Relaxed structures from a DFT study of Ta on Si's site at the 90° Shockley partial in Si (Fd-3m)

They can include metastable forms and reference structures, such as a clean host or a free molecule. Learned potentials proposed many of the starting structures, and made any amorphous part.

The defect in the dipole's cell (Si575Ta, net moment 1 μB), relaxed in r2SCAN:
576
Lattice="18.8602 -18.9094 0.0129 21.0645 18.9094 -0.0214 0 0 15.3992" pbc="T T T"
Si 19.639 -16.157 0.016
Si 21.832 -15.368 0.011
Si 15.068 -13.001 0.012
Si 17.289 -12.207 0.012
Si 23.918 -12.16 0.014
Si 10.537 -9.867 0.011
Si 23.91 -9.814 0.003
Si 19.525 -6.691 0.005
Si 26.131 -6.695 0
Si 8.26 -5.885 0.01
Si 15.071 -5.897 0.007
Si 21.75 -5.895 0.007
Si 28.343 -5.93 0.022
Si 28.387 -3.585 0.03
Si 15.168 -3.529 0.004
Si 21.855 -3.536 0.008
Si 3.68 -2.761 0.02
Si 17.439 -2.743 -0.002
Si 24.091 -2.749 0.001
Si 17.738 -0.396 0.011
Si 1.081 0.39 0.028
Si 19.979 0.405 -0.006
Si 34.014 2.703 0.013
Si 7.339 2.79 0.002
Si 20.26 2.753 0.006
Si 13.744 2.895 0.017
Si 29.331 3.431 0.045
Si 22.51 3.547 0.005
Si 36.223 3.544 0.003
Si 15.953 3.607 0.008
Si 29.359 5.828 0.02
Si 16.014 5.942 0.011
Si 22.617 5.905 0.004
Si 31.605 6.641 -0.003
Si 18.225 6.712 0.004
Si 24.861 6.679 0.007
Si 24.891 9.046 0.003
Si 11.643 9.062 -0.008
Si 18.247 9.057 0.006
Si 13.848 9.825 0.026
Si 20.455 9.849 -0.001
Si 27.127 9.828 0.014
Si 20.421 12.204 -0.004
Si 27.103 12.203 0.001
Si 16.02 12.939 -0.011
Si 22.63 12.993 -0.005
Si 22.536 15.351 -0.007
Si 18.104 16.131 -0.011
Si 3.348 -0.402 0.08
Si 7.63 0.427 0.071
Si 13.826 12.158 0.059
Si 30.6 -2.855 0.157
Si 13.349 0.613 0.264
Si 31.137 -0.611 0.66
Si 11.135 0.616 1.255
Si 33.339 -0.612 1.659
Si 20.648 -9.895 1.815
Si 11.721 -3.425 1.806
Si 10.578 2.867 1.76
Si 16.319 -16.155 1.941
Si 18.521 -15.354 1.942
Si 18.413 -13 1.934
Si 25.021 -12.959 1.923
Si 13.892 -12.262 1.935
Si 20.63 -12.24 1.92
Si 13.869 -9.867 1.913
Si 27.186 -9.819 1.909
Si 16.102 -9.066 1.911
Si 29.404 -9.095 1.928
Si 9.43 -9.042 1.943
Si 22.826 -9.025 1.931
Si 29.4 -6.776 1.934
Si 16.168 -6.689 1.943
Si 22.837 -6.674 1.933
Si 9.436 -6.638 1.93
Si 18.408 -5.89 1.915
Si 25.054 -5.903 1.925
Si 11.688 -5.824 1.869
Si 4.834 -3.537 1.949
Si 18.518 -3.527 1.929
Si 25.146 -3.55 1.928
Si 33.749 -2.9 1.927
Si 14.059 -2.701 1.909
Si 20.774 -2.742 1.93
Si 21.048 -0.392 1.912
Si 27.615 -0.425 1.884
Si 23.321 0.396 1.863
Si 37.707 0.396 1.914
Si 23.621 2.745 1.918
Si 4.075 2.755 1.933
Si 16.967 2.757 1.938
Si 32.729 3.382 1.929
Si 19.193 3.549 1.934
Si 25.916 3.493 1.915
Si 6.225 3.607 1.905
Si 12.711 3.73 1.922
Si 32.716 5.797 1.919
Si 19.296 5.903 1.93
Si 25.988 5.869 1.921
Si 12.734 6.037 1.932
Si 14.948 6.74 1.936
Si 21.521 6.698 1.928
Si 8.34 6.768 1.863
Si 28.266 9.028 1.938
Si 14.953 9.067 1.947
Si 21.554 9.058 1.927
Si 17.152 9.848 1.93
Si 23.78 9.845 1.926
Si 17.117 12.19 1.928
Si 23.755 12.21 1.923
Si 19.309 12.987 1.922
Si 25.979 13.007 1.926
Si 19.211 15.337 1.914
Si 21.396 16.14 1.916
Si 21.08 18.498 1.926
Si 31.593 -6.012 2.022
Si 27.362 -2.782 1.957
Si 7.058 -2.708 1.956
Si 14.531 -0.373 2.01
Si 4.479 0.409 2
Si 16.748 0.403 1.962
Si 30.382 2.646 2.03
Si 28.25 6.629 1.96
Si 31.575 -3.688 2.09
Si 6.793 -0.341 2.107
Si 29.812 0.339 2.322
Si 11.234 -0.342 3.462
Si 34.245 0.325 3.677
Si 9.467 3.683 3.695
Si 26.086 -9.068 3.84
Si 12.778 -9.033 3.845
Si 12.794 -6.633 3.824
Si 24.102 -2.726 3.85
Si 10.66 -2.649 3.753
Si 24.309 -0.381 3.825
Si 36.562 -0.422 3.784
Si 1.102 0.402 3.845
Si 26.524 0.383 3.776
Si 33.973 2.687 3.828
Si 13.685 2.783 3.828
Si 22.524 3.543 3.845
Si 36.194 3.506 3.835
Si 22.628 5.906 3.848
Si 9.448 6.008 3.765
Si 24.875 6.684 3.844
Si 24.909 9.06 3.845
Si 20.413 12.194 3.848
Si 27.147 12.251 3.846
Si 22.62 12.983 3.846
Si 22.519 15.339 3.84
Si 18.108 16.142 3.838
Si 19.645 -16.149 3.868
Si 21.832 -15.346 3.87
Si 15.041 -13.046 3.856
Si 21.734 -12.996 3.861
Si 17.258 -12.26 3.859
Si 23.923 -12.193 3.858
Si 10.548 -9.872 3.863
Si 17.134 -9.906 3.852
Si 23.885 -9.851 3.858
Ta 19.492 -9.044 3.861
Si 26.092 -6.74 3.851
Si 19.558 -6.542 3.858
Si 28.307 -6.039 3.855
Si 15.057 -5.871 3.864
Si 8.323 -5.805 3.864
Si 21.792 -5.834 3.859
Si 28.332 -3.731 3.864
Si 34.817 -3.613 3.88
Si 15.131 -3.493 3.87
Si 21.883 -3.496 3.854
Si 8.311 -3.39 3.854
Si 3.655 -2.769 3.864
Si 17.425 -2.744 3.868
Si 3.334 -0.409 3.87
Si 17.726 -0.392 3.922
Si 13.431 0.426 3.901
Si 19.997 0.4 3.873
Si 26.991 2.707 3.877
Si 20.273 2.752 3.855
Si 7.294 2.892 3.857
Si 15.901 3.556 3.858
Si 29.357 5.823 3.915
Si 15.992 5.907 3.86
Si 31.608 6.634 3.854
Si 18.207 6.689 3.853
Si 11.641 6.773 3.852
Si 18.236 9.039 3.851
Si 11.638 9.093 3.859
Si 13.856 9.816 3.878
Si 20.444 9.838 3.852
Si 27.149 9.859 3.854
Si 13.84 12.138 3.91
Si 16.019 12.954 3.862
Si 30.467 -2.87 4.026
Si 29.326 3.425 3.979
Si 7.703 0.602 4.123
Si 29.911 -0.619 4.53
Si 9.907 0.607 5.123
Si 27.698 -0.611 5.523
Si 10.445 2.851 5.628
Si 11.711 -3.435 5.738
Si 33.412 -0.436 5.716
Si 37.695 0.388 5.704
Si 8.354 6.749 5.715
Si 21.102 18.506 5.742
Si 16.294 -16.164 5.786
Si 18.503 -15.365 5.793
Si 18.402 -13.008 5.791
Si 25.02 -12.944 5.796
Si 13.938 -12.213 5.783
Si 20.621 -12.25 5.801
Si 13.9 -9.835 5.781
Si 27.194 -9.827 5.76
Si 29.399 -9.065 5.794
Si 9.428 -9.048 5.788
Si 16.132 -9.048 5.804
Si 22.816 -9.044 5.79
Si 16.185 -6.681 5.775
Si 22.821 -6.697 5.785
Si 29.397 -6.743 5.802
Si 9.435 -6.647 5.785
Si 31.601 -6.002 5.844
Si 18.423 -5.883 5.806
Si 25.033 -5.937 5.779
Si 11.682 -5.833 5.763
Si 4.819 -3.554 5.78
Si 25.095 -3.6 5.78
Si 18.532 -3.526 5.794
Si 27.304 -2.893 5.77
Si 33.704 -2.797 5.785
Si 7.028 -2.711 5.77
Si 14.02 -2.695 5.818
Si 20.788 -2.74 5.783
Si 21.066 -0.392 5.793
Si 4.318 0.404 5.821
Si 16.59 0.409 5.845
Si 23.306 0.41 5.774
Si 4.079 2.767 5.782
Si 16.954 2.752 5.784
Si 23.601 2.758 5.782
Si 19.189 3.541 5.777
Si 25.875 3.53 5.781
Si 32.855 3.503 5.787
Si 6.234 3.629 5.801
Si 12.658 3.584 5.754
Si 12.702 5.929 5.762
Si 19.294 5.9 5.777
Si 25.972 5.895 5.78
Si 32.781 5.878 5.775
Si 14.914 6.696 5.785
Si 21.522 6.689 5.774
Si 28.228 6.664 5.809
Si 14.936 9.035 5.8
Si 21.554 9.049 5.773
Si 28.257 9.049 5.786
Si 17.143 9.816 5.777
Si 23.78 9.833 5.772
Si 17.12 12.157 5.773
Si 23.75 12.198 5.768
Si 19.305 12.986 5.771
Si 25.972 12.992 5.77
Si 19.215 15.343 5.766
Si 21.403 16.144 5.766
Si 20.637 -9.905 5.91
Si 31.579 -3.68 5.898
Si 6.527 -0.376 5.883
Si 14.267 -0.334 5.947
Si 30.633 2.677 5.89
Si 31.23 0.369 6.177
Si 9.814 -0.374 7.309
Si 26.779 0.333 7.539
Si 10.409 -2.682 7.596
Si 24.455 -0.406 7.641
Si 34.517 0.369 7.601
Si 9.463 3.676 7.587
Si 9.44 5.998 7.641
Si 19.639 -16.156 7.718
Si 21.831 -15.366 7.725
Si 15.069 -13 7.715
Si 21.742 -13.014 7.726
Si 17.29 -12.206 7.719
Si 23.919 -12.158 7.711
Si 10.54 -9.866 7.719
Si 17.263 -9.842 7.72
Si 23.913 -9.813 7.718
Si 12.772 -9.053 7.704
Si 26.119 -9.035 7.691
Si 12.815 -6.667 7.675
Si 19.526 -6.689 7.721
Si 26.132 -6.695 7.703
Si 8.26 -5.885 7.709
Si 15.073 -5.896 7.703
Si 21.751 -5.894 7.713
Si 28.344 -5.93 7.724
Si 28.388 -3.585 7.732
Si 34.808 -3.635 7.685
Si 8.186 -3.512 7.697
Si 15.169 -3.528 7.705
Si 21.856 -3.535 7.711
Si 3.68 -2.76 7.719
Si 17.439 -2.74 7.714
Si 24.092 -2.748 7.702
Si 17.738 -0.394 7.717
Si 36.725 -0.414 7.663
Si 1.082 0.391 7.729
Si 19.979 0.405 7.697
Si 27.024 2.694 7.668
Si 34.015 2.703 7.714
Si 7.339 2.79 7.701
Si 20.26 2.754 7.707
Si 13.744 2.895 7.716
Si 29.331 3.431 7.747
Si 22.51 3.548 7.707
Si 36.224 3.545 7.704
Si 15.953 3.607 7.706
Si 29.36 5.828 7.721
Si 16.014 5.942 7.709
Si 22.617 5.905 7.704
Si 31.606 6.641 7.699
Si 11.645 6.74 7.683
Si 18.225 6.711 7.703
Si 24.861 6.679 7.707
Si 24.891 9.046 7.703
Si 11.643 9.062 7.69
Si 18.247 9.057 7.704
Si 13.848 9.825 7.725
Si 20.455 9.849 7.698
Si 27.127 9.827 7.713
Si 20.421 12.204 7.696
Si 27.103 12.203 7.7
Si 16.02 12.939 7.689
Si 22.63 12.993 7.694
Si 22.536 15.352 7.692
Si 18.104 16.131 7.689
Si 19.487 -9.05 7.763
Si 3.349 -0.402 7.78
Si 7.63 0.427 7.771
Si 13.826 12.158 7.758
Si 30.601 -2.854 7.858
Si 13.349 0.613 7.962
Si 31.137 -0.611 8.362
Si 11.135 0.616 8.954
Si 33.341 -0.607 9.361
Si 11.72 -3.424 9.505
Si 10.578 2.868 9.459
Si 16.324 -16.149 9.641
Si 18.525 -15.349 9.644
Si 18.422 -12.992 9.639
Si 25.022 -12.958 9.622
Si 13.894 -12.257 9.637
Si 20.629 -12.201 9.639
Si 13.888 -9.864 9.63
Si 27.194 -9.819 9.612
Si 16.128 -9.064 9.639
Si 29.41 -9.095 9.628
Si 9.425 -9.042 9.644
Si 22.807 -9.039 9.639
Si 29.403 -6.776 9.634
Si 16.168 -6.686 9.64
Si 22.837 -6.688 9.635
Si 9.435 -6.638 9.629
Si 18.414 -5.902 9.64
Si 25.053 -5.907 9.627
Si 11.687 -5.824 9.569
Si 25.143 -3.554 9.629
Si 4.834 -3.537 9.648
Si 18.519 -3.537 9.643
Si 33.75 -2.897 9.629
Si 14.057 -2.7 9.608
Si 20.771 -2.746 9.632
Si 21.047 -0.395 9.614
Si 27.613 -0.427 9.584
Si 23.32 0.393 9.564
Si 37.709 0.4 9.614
Si 4.079 2.749 9.637
Si 23.62 2.742 9.619
Si 16.965 2.762 9.638
Si 32.731 3.384 9.63
Si 25.914 3.491 9.616
Si 6.226 3.607 9.604
Si 19.193 3.55 9.634
Si 12.712 3.73 9.621
Si 32.719 5.799 9.62
Si 19.296 5.904 9.629
Si 25.987 5.868 9.621
Si 12.734 6.037 9.63
Si 14.948 6.74 9.634
Si 21.52 6.699 9.628
Si 8.341 6.767 9.562
Si 28.262 9.028 9.638
Si 14.954 9.067 9.645
Si 21.554 9.058 9.626
Si 17.153 9.848 9.629
Si 23.779 9.846 9.625
Si 17.117 12.19 9.627
Si 23.755 12.21 9.623
Si 19.309 12.987 9.622
Si 25.979 13.006 9.625
Si 19.211 15.337 9.614
Si 21.397 16.14 9.615
Si 21.081 18.498 9.626
Si 20.6 -9.844 9.662
Si 31.595 -6.011 9.722
Si 27.36 -2.784 9.658
Si 7.058 -2.709 9.655
Si 14.53 -0.372 9.71
Si 4.482 0.405 9.702
Si 16.746 0.409 9.664
Si 30.383 2.645 9.731
Si 28.248 6.628 9.66
Si 31.577 -3.687 9.791
Si 6.795 -0.343 9.807
Si 29.81 0.339 10.023
Si 11.233 -0.341 11.162
Si 34.252 0.335 11.378
Si 9.469 3.683 11.395
Si 26.092 -9.068 11.54
Si 12.771 -9.032 11.545
Si 12.793 -6.632 11.524
Si 24.077 -2.756 11.549
Si 10.659 -2.648 11.453
Si 24.296 -0.402 11.524
Si 36.565 -0.419 11.483
Si 1.104 0.4 11.545
Si 26.513 0.371 11.476
Si 33.985 2.701 11.527
Si 13.684 2.784 11.527
Si 22.523 3.542 11.545
Si 36.209 3.529 11.535
Si 22.627 5.906 11.547
Si 9.449 6.007 11.464
Si 24.874 6.684 11.543
Si 24.906 9.059 11.545
Si 20.412 12.193 11.548
Si 27.146 12.251 11.546
Si 22.62 12.982 11.546
Si 22.518 15.338 11.54
Si 18.109 16.144 11.538
Si 19.648 -16.151 11.568
Si 21.834 -15.349 11.569
Si 15.062 -13.013 11.557
Si 21.736 -12.998 11.561
Si 17.286 -12.216 11.56
Si 23.925 -12.194 11.557
Si 10.543 -9.872 11.562
Si 17.259 -9.85 11.558
Si 23.893 -9.851 11.557
Si 19.483 -9.057 11.56
Si 19.521 -6.697 11.558
Si 26.096 -6.741 11.551
Si 28.31 -6.039 11.555
Si 15.055 -5.87 11.563
Si 21.746 -5.901 11.557
Si 8.322 -5.805 11.563
Si 28.332 -3.732 11.564
Si 34.818 -3.612 11.58
Si 15.128 -3.492 11.569
Si 21.85 -3.546 11.553
Si 8.311 -3.391 11.553
Si 3.655 -2.773 11.563
Si 17.421 -2.738 11.567
Si 3.335 -0.414 11.569
Si 17.723 -0.388 11.622
Si 13.43 0.426 11.601
Si 19.996 0.401 11.572
Si 26.985 2.699 11.576
Si 20.272 2.752 11.555
Si 7.295 2.893 11.556
Si 15.9 3.559 11.558
Si 29.354 5.82 11.615
Si 15.991 5.91 11.559
Si 31.605 6.633 11.553
Si 18.207 6.69 11.553
Si 11.642 6.773 11.552
Si 18.236 9.039 11.55
Si 11.643 9.092 11.56
Si 13.859 9.816 11.578
Si 20.444 9.838 11.551
Si 27.145 9.859 11.553
Si 13.843 12.138 11.61
Si 16.02 12.955 11.562
Si 30.466 -2.87 11.725
Si 29.322 3.421 11.679
Si 7.704 0.602 11.823
Si 29.909 -0.619 12.23
Si 9.907 0.607 12.824
Si 27.695 -0.614 13.222
Si 10.445 2.851 13.328
Si 11.71 -3.434 13.438
Si 33.414 -0.432 13.413
Si 37.696 0.392 13.403
Si 8.356 6.748 13.414
Si 21.102 18.505 13.441
Si 16.298 -16.159 13.485
Si 18.507 -15.362 13.49
Si 18.411 -13.003 13.486
Si 25.021 -12.944 13.497
Si 13.937 -12.209 13.481
Si 20.62 -12.213 13.484
Si 20.587 -9.856 13.462
Si 13.909 -9.832 13.467
Si 27.2 -9.828 13.458
Si 22.794 -9.058 13.479
Si 29.404 -9.065 13.493
Si 9.421 -9.048 13.485
Si 16.145 -9.05 13.478
Si 16.181 -6.682 13.478
Si 22.819 -6.711 13.482
Si 29.399 -6.743 13.502
Si 9.433 -6.647 13.484
Si 31.603 -6.002 13.543
Si 18.426 -5.901 13.48
Si 25.03 -5.941 13.476
Si 11.681 -5.832 13.462
Si 4.819 -3.555 13.48
Si 25.091 -3.606 13.478
Si 18.533 -3.542 13.478
Si 27.3 -2.896 13.468
Si 33.705 -2.795 13.483
Si 7.029 -2.712 13.47
Si 14.018 -2.695 13.517
Si 20.783 -2.747 13.479
Si 21.065 -0.397 13.49
Si 4.32 0.398 13.519
Si 16.587 0.414 13.543
Si 23.304 0.406 13.472
Si 4.083 2.76 13.477
Si 16.953 2.755 13.483
Si 23.6 2.755 13.48
Si 19.189 3.543 13.476
Si 25.873 3.528 13.48
Si 32.857 3.505 13.485
Si 6.235 3.629 13.5
Si 12.658 3.584 13.455
Si 12.702 5.929 13.463
Si 19.294 5.901 13.477
Si 25.971 5.894 13.479
Si 32.781 5.879 13.473
Si 14.914 6.697 13.486
Si 21.522 6.69 13.473
Si 28.226 6.664 13.508
Si 14.937 9.036 13.501
Si 21.554 9.049 13.473
Si 28.252 9.049 13.484
Si 17.144 9.816 13.477
Si 23.779 9.833 13.472
Si 17.121 12.157 13.472
Si 23.75 12.198 13.468
Si 19.305 12.986 13.471
Si 25.972 12.991 13.47
Si 19.215 15.342 13.465
Si 21.403 16.143 13.466
Si 31.58 -3.679 13.597
Si 6.529 -0.378 13.582
Si 14.266 -0.333 13.646
Si 30.633 2.677 13.588
Si 31.23 0.37 13.875
Si 9.814 -0.374 15.009
Si 26.778 0.333 15.238
Si 10.409 -2.682 15.296
Si 24.455 -0.407 15.339
Si 34.517 0.369 15.301
Si 9.463 3.676 15.287
Si 9.44 5.998 15.342
Si 21.742 -13.017 15.398
Si 17.259 -9.843 15.402
Si 12.767 -9.053 15.386
Si 19.483 -9.052 15.364
Si 26.116 -9.035 15.382
Si 12.813 -6.667 15.373
Si 34.808 -3.636 15.383
Si 8.186 -3.512 15.398
Si 36.725 -0.415 15.361
Si 27.024 2.694 15.366
Si 11.645 6.74 15.383
